According to optB88-vdW, the (010) surface of α-Rb2Te (Pnma) (8.2 Å film) has an ionization energy of 3.45 eV. When Rb2Te (phase not stated) is measured, the ionisation energy is 3.7 eV (photoemission threshold).

At the HISS level, the tetragonal CsCdAs (100) surface (P4/nmm) (13.8 Å thick film) shows an ionization energy of 3.25 eV.

According to r²SCAN+rVV10+SOC, the monoclinic Rb₂CaBr₄ (010) surface (C2/m) (10.8 Å thick film) has an ionization energy of 6.22 eV.

At the PBEsol level, the rhombohedral In₃Al₂N₂P₃ (112̄0) surface (R3m) (5.7 Å thick film) shows an ionization energy of 5.31 eV.

At the HSE06 level, the orthorhombic LaCoO₃ (100) surface (Pnma) (5.3 Å thick film) shows an ionization energy of 6.22 eV.

At the optB86b-vdW level, a 2D sheet of trigonal Hf₂ZrS₃Se₃ (P31m) (thickness of 2 layers) shows an ionization energy of 5.96 eV.

According to LDA, a 2D sheet of CdI2-type SiS₂ (P3̄m1) (thickness 1 layer) has an ionization energy of 6.54 eV.

At the HISS level, a 2D sheet of GeO shows an ionization energy of 6.66 eV.